First-principles data

* rhombohedral K10Cd4Si4S17 in R3c: r2SCAN+rVV10 bulk modulus 24 GPa
* tetragonal Lu2Ir5InB2 in P4/mbm, gap: HSE06: PBEsol, with independent particles thickness for an optical density of 3 at 193 nm 47 nm, film's refractive index n at 193 nm 2.35, film's extinction coefficient k at 193 nm 2.21
* Li3La2BiTe2O12 in I4122: r2SCAN meta-GGA net magnetic moment 0.00 μB/atom
* trigonal Cs2WO3S in P-3: r2SCAN meta-GGA density 4.65 g/cm³, energy above competing phases 37 meV/atom, cohesive energy 5.03 eV/atom
* Sc4Ir8Al3Si in Pm-3m: r2SCAN meta-GGA density 12.80 g/cm³, cohesive energy 6.55 eV/atom, states at Fermi level 0.42 per eV per atom
* orthorhombic NaMo3O8 in Amm2: r2SCAN meta-GGA contrast of the reflectance between polarisations at 633 nm 41 points, mean ε2 of the transitions between bands from 800 to 2500 nm 13.7, mean absorption of a small sphere in water from 700 to 1350 nm 9.6 μm² per μm³, mean absorption of a small sphere in water from 400 to 700 nm 34.4 μm² per μm³
* cubic Cu3Sn2Si3P6 in I-43m: HSE06 hybrid DFT calculated least direct gap 0.54 eV
* KCaVO4 in P-1, temperature: 300: Boltzmann equation in r2SCAN mean lattice thermal conductivity in r2SCAN at 300 K 1.05 W/(m K), lattice thermal conductivity in its worst direction at 300 K by the Boltzmann equation in r2SCAN 0.79 W/(m K), ratio of the best direction's lattice thermal conductivity to the worst's at 300 K by the Boltzmann equation in r2SCAN 1.82, mean width of the phonons, as a share of their frequency, at 300 K by the Boltzmann equation in r2SCAN 5.45 %, share of the lattice thermal conductivity that is tunnelling between modes at 300 K by the Boltzmann equation in r2SCAN 40.61 %